formula, symmetry, method, average volume per atom [Å^3/atom]
Bi1 Rh1 Y1, "F-43m, #216", r2SCAN+rVV10, 24
Li6MgCl8 Suzuki phase, -, DFT (r2SCAN), 18